* PbAl$_2$C$_2$ (space group P$\bar{3}$m1): r2SCAN meta-GGA volume 14.3 Å³ per atom
* CaO, +2.4% biaxial strain in the (001) plane: DFT (PBEsol) lowest optical phonon at the zone centre (negative if imaginary) 216.6 cm⁻¹
* BeZnS$_2$ (space group P3m1), +3% uniaxial strain along [0001]: PET-OMAD-S (machine-learned potential) energy relative to the unstrained cell 7.775 meV/atom, uniaxial stress, positive in tension 4.914 GPa
* Al2NP (space group P3m1): DFT (PBEsol) lattice constant a 3.458 Å, lattice constant c 5.772 Å, density 2.749 g/cm³, mean distance to the nearest neighbour 2.025 Å